the bimolecular gas-phase insertion step GeH2 + SiBr4 → GeH2BrSiBr3 was studied in transition-state theory with Eckart tunneling on PW6B95-D3(BJ)//ωB97X-D3(BJ) (remark: the same calculation in ωB97M-V missed its lab check on rates; overstated, as the saddle lies below the reactants; may be far slower at low pressure), where its log10 of the rate constant in cm³ molecule⁻¹ s⁻¹ (100 °C, high-pressure limit) equals -12.5, its log10 of the rate constant in cm³ molecule⁻¹ s⁻¹ (200 °C, high-pressure limit) equals -12.7, its log10 of the rate constant in cm³ molecule⁻¹ s⁻¹ (300 °C, high-pressure limit) equals -12.9 and its log10 of the rate constant in cm³ molecule⁻¹ s⁻¹ (400 °C, high-pressure limit) equals -12.9. An O atom (of a hydroxyl; neighbours In at 2.08 Å (which has 6 O), In at 2.13 Å (6 O), Zn at 2.15 Å (5 O); H at 1.005 Å; 1.01 Å from the defect) at interstitial H (charge +1; as a hydroxyl; nearest metals In at 2.5 Å, Ga at 2.5 Å, In at 2.6 Å, In at 2.7 Å and Zn at 2.8 Å) in amorphous multicomponent oxide with In, Ga and Zn cations in a mole ratio of 3:1:2 was studied in r2SCAN ΔSCF (remark: a learned potential made the glass; without the cell's charged background, about 0.2 eV higher per unit of positive charge), where its core-level O 1s binding-energy shift (relative to its element's mean in the defect-free film) equals 1.18 eV. a freestanding Hf0.5Zr0.5O2 membrane with (001) faces and 4 cation layers, derived from the polar oIII polymorph (Pca2_1) (spontaneous polarization along c, Hf and Zr on alternating atomic planes, 1 × 2 lateral cell, positive face gains and negative face loses 1 O²⁻ per 53 Å²) was studied in r2SCAN+rVV10 (remark: not checked against measurements; it may have no barrier to the lower form; rough, as the bare film leaves this phase; only metastable), where its energy change from the bare film (per pair of charges put on the faces, negative if favorable) equals 2.571 eV. ZrO2 in the tetragonal P42/nmc structure with Tm replacing 12.5% of the cations, charge-balanced by vacancies on 3.12% of the O sites (cell and ions relaxed to zero stress, single Zr28Tm4O62 SQS cell) was studied in DFT (r2SCAN) (remark: the same calculation in r2SCAN+rVV10 missed its lab check), where its energy relative to the polar Pca21 phase equals -32.0 meV per formula unit. Within HISS, substitutional titanium (Ti_Ga) near the interface in an amorphous Al2O3-on-InGa3Zn2O8 stack, both layers amorphous (0.4 Å into the amorphous InGa3Zn2O8 from interface 1, at a site bonded to 4 O, Fermi level at the VBM of amorphous InGa3Zn2O8, against hcp Ti and α-Ga) (remark: one site in one model; a hybrid's energy for a metal is a doubtful reference; not checked against measurements) is found to have a formation energy (charge +1) of -6.98 eV and a formation energy (charge 0) of -3.16 eV. Within harmonic transition-state theory on rev-vdW-DF2, the elementary step Zn(C2H5)2* → Zn(C2H5)* + C2H5* on Mo(110) at an F precoverage of 10.7 nm⁻² (surface cell area 1.12 nm²) (remark: this method missed its lab check on clean surfaces' barriers; the layer rearranges into a higher form than its reference, and a lower one may exist; an adsorbed state may be short-lived; the layer has a lower arrangement that the search missed; no saddle, as the path falls straight to the products; may be too fast, as any rise to the separated fragments isn't counted) is found to have a log10 of the forward rate constant in s⁻¹ (200 °C) of 9.9, a log10 of the forward rate constant in s⁻¹ (300 °C) of 10.3 and a log10 of the forward rate constant in s⁻¹ (400 °C) of 10.6. the reaction Si(CH3)3(OCH(CH2N(CH3)2)(CH3))* → dmap* + Si(CH3)3* on Ni(111) (dmap: 1-dimethylamino-2-propoxide) was studied in harmonic transition-state theory on RPBE//rev-vdW-DF2, where its log10 of the backward rate constant in s⁻¹ (300 °C, per site at unit coverages) equals -4.4 and its log10 of the reaction probability per collision from the gas (300 °C) equals -31.2. Within TASK, the Si vacancy near the interface of a SiO2 layer on 4H-SiC(1-100) (in 4H-SiC, 3.8 Å from interface 2, site coordinated by 4 C) (remark: one site in one model; the same calculation in HSE06 missed its lab check) is found to have a transition level above valence band of 4H-SiC (-2/-3) of 2.53 eV. The etch step (*Si)2(*SiH)Si(NH2) + HBr(g) → (*Si)2(*SiH)SiBr + NH3(g) (HBr replacing NH2) on Si(100)-(2×1) surface with one NH2 and one H per dimer (all NH2 on the same side of the dimer row) (1.18 nm² surface cell) was studied in transition-state theory on HSE06-D3(BJ)//r2SCAN+rVV10 (remark: r2SCAN+rVV10 missed its lab check on barriers; a higher saddle may lie on the way; a lower path may exist; the saddle covers only a later part of the step), where its log10 of the rate constant of crossing the barrier in s⁻¹ (from the adsorbed state, 25 °C) equals 5.1, its log10 of the rate constant of crossing the barrier in s⁻¹ (from the adsorbed state, 250 °C) equals 8.8 and its log10 of the rate constant of crossing the barrier in s⁻¹ (from the adsorbed state, 600 °C) equals 10.8. In experiments on Co (fcc, Fm-3m), the work function is 5 eV. The (775) facet of Co (cobalt) [No. 225] (miscut from (111), without reconstruction) was studied in DFT-PBEsol (remark: not checked against measurements), where its work function equals 4.93 eV. Within DD-PBE0 on HSE06 geometries, Ca on Al's site next to Zr on Al's site in wurtzite AlN [P63mc] (charge -1, spin 1/2, about Cs symmetry, nucleus: N with 3 Al at 1.88 Å and 1 Zr at 2.15 Å, 2.15 Å from the atom with the most spin) is found to have an isotropic ¹⁴N hyperfine coupling a of -1.36 MHz, an axial ¹⁴N hyperfine coupling b (A∥ = a + 2b) of 1.86 MHz, a quadrupole coupling eQVzz/h of ¹⁴N of -0.79 MHz and a net spin on the atom (in its Voronoi cell) of 0.051 electrons. An O atom (bonded to 4 In; to 3 In without the defect; 3.37 Å from the defect) at interstitial H (charge -1; as a hydroxyl; nearest metals In at 2.5 Å, In at 2.7 Å, In at 2.8 Å, In at 3.2 Å and In at 3.3 Å) in amorphous multicomponent oxide with In, Ga and Zn cations in a mole ratio of 4:1:1 was studied in HSE06 on r2SCAN geometries (remark: such values missed their lab check; a learned potential made the glass; metals trap two of the electrons, and in HSE06 such forms are almost never as stable as charge +1; includes a lasting rearrangement of the glass; the sign means little, as η is near 1), where its quadrupole coupling C_Q of ¹⁷O equals -2.31 MHz.